Compound, Symmetry, Method, Formation enthalpy [eV/atom]
RhMnO3, "R-3, no. 148", r²SCAN+U, -1.46
Co6Mn6BP5, "Pm, no. 6", r2SCAN, -0.58